DFT results

## ZnGeCl$_6$, neutral Ge$_{\mathrm{Zn}}$ defect in a sheet, cell size N$_{atoms}$ = 32
DFT-PBE results
VBM depth below vacuum: 6.77 eV

## beta-InSe, sheet, 3 monolayers
DFT-r2SCAN results
VBM depth below vacuum: 5.80 eV

## yttrium scandium indium nitride YSc$_2$InN$_4$ [I-4m2, No. 119], (100) face, 11.6 Å thin film
DFT-r2SCAN results
VBM depth below vacuum: 3.81 eV

## Zn$_2$SSe (11-20) surface [P3m1, No. 156], 3.9 Å thin film
DFT-HSE06 results
VBM depth below vacuum: 6.85 eV